ordered Sc₀.₂₅Ga₀.₃₇₅Al₀.₃₇₅N in Pm; DFT-PBEsol; mass per unit volume 4.359 g cm⁻³; average nearest-neighbor distance 1.932 Å; lattice constant a 5.584 Å; cell length b 3.225 Å; lattice parameter c 10.41 Å; interaxial angle β in the conventional cell 90.00 °
HgLiB₂C₂ in P-3m1, at 2 GPa; PBE+D3(BJ); volume per atom 10.0 Å3/atom